Simulation summary

We ran rev-vdW-DF2 on Rh in place of one Si atom in the top plane of the Mo/Si-terminated tetragonal MoSi2(110) surface and found that its height h of Rh above the top atoms of the bare surface is 0.24 Å, its distance of Rh from the ideal lattice position is 0.24 Å, its distance from the rhodium atom to its nearest silicon neighbor is 2.60 Å, its distance from the rhodium atom to its nearest molybdenum neighbor is 2.60 Å, its QTAIM charge of Rh is -0.51 e and its maximum host-atom displacement Δr_max is 0.06 Å.